## free-standing (100) slab of tetragonal (P42/nmc) HfO$_2$ with 8 cation layers, planes indexed in a 3.6 × 3.6 × 5.2 Å lattice, strained by +1.5% along both in-plane axes, bare surfaces
r2SCAN+rVV10 results
remark: not checked against measurements; the film left that phase as it relaxed, and what it became depends on the search
average nearest-neighbour bond length in cation plane 1 counted inwards from the surface (mean of upper and lower faces): 2.106 angstrom
average nearest-neighbour bond length in cation plane 2 counted inwards from the surface (mean of upper and lower faces): 2.128 angstrom
average nearest-neighbour bond length in cation plane 3 counted inwards from the surface (mean of upper and lower faces): 2.107 angstrom
average nearest-neighbour bond length in cation plane 4 counted inwards from the surface (mean of upper and lower faces): 2.115 angstrom

## substrate-free ZrO$_2$ film with a thickness of 6 cation layers, cut parallel to the (010) plane of the polar Pca21 crystal, polar c axis, 2 NH substituting for O per face in a 27 Å² surface cell
r2SCAN+rVV10 results
remark: not checked against measurements
average nearest-neighbour bond length in cation plane 1 counted inwards from the surface (mean of upper and lower faces): 2.112 angstrom
average nearest-neighbour bond length in cation plane 2 counted inwards from the surface (mean of upper and lower faces): 2.156 angstrom
average nearest-neighbour bond length in cation plane 3 counted inwards from the surface (mean of upper and lower faces): 2.152 angstrom

## substrate-free Hf$_{0.5}$Zr$_{0.5}$O$_2$ film with a thickness of 6 cation layers, cut parallel to the (001) plane of the polar Pca21 crystal, polar axis along c, alternating Hf/Zr layers, uptake of 1 HF per 26 Å² on each face, face polarity labels taken from the as-cut slab
r2SCAN+rVV10 results
remark: not checked against measurements; the film left that phase as it relaxed, and what it became depends on the search
⟨d$_{bond}$⟩ in cation layer 1 from the P+ face: 2.087 angstrom
⟨d$_{bond}$⟩ in cation layer 2 from the P+ face: 2.119 angstrom
⟨d$_{bond}$⟩ in cation layer 3 from the P+ face: 2.120 angstrom
⟨d$_{bond}$⟩ in cation layer 4 from the P+ face: 2.120 angstrom
⟨d$_{bond}$⟩ in cation layer 5 from the P+ face: 2.119 angstrom
⟨d$_{bond}$⟩ in cation layer 6 from the P+ face: 2.087 angstrom